Simulation summary

crystal	theory	remark	upper limit to log₁₀ k at 100 °C (high-pressure limit, k in cm³ molecule⁻¹ s⁻¹)	upper limit to log₁₀ k at 200 °C (high-pressure limit, k in cm³ molecule⁻¹ s⁻¹)	upper limit to log₁₀ k at 300 °C (high-pressure limit, k in cm³ molecule⁻¹ s⁻¹)	upper limit to log₁₀ k at 400 °C (high-pressure limit, k in cm³ molecule⁻¹ s⁻¹)
gas-phase insertion Al(CH3CH(CH3)O)(CH3)2 + SiHCl → Al(CH3CH(CH3)O)(SiHClCH3)(CH3)	collision theory for hard spheres 5 Å across	not checked against measurements; no saddle was found, and the real rate may be far lower; may be far slower at low pressure	-9.5	-9.4	-9.4	-9.3